{"formula": "Au_2/(2×1)-O/W(110) (θ_O = 0.5 ML, O at 3-fold hollow sites)", "case": "lowest in energy among the heaped or upright isomers", "xc": "r2SCAN+rVV10", "shortest Au-Au distance within the cluster [Å]": 2.50, "shortest distance to a surface W atom [Å]": 2.70, "net Bader charge on the cluster [e]": -0.53, "net Hirshfeld spin moment on the cluster [μB]": 0.0, "adhesion energy against the free cluster frozen in this shape (positive if bound) [eV]": 3.16}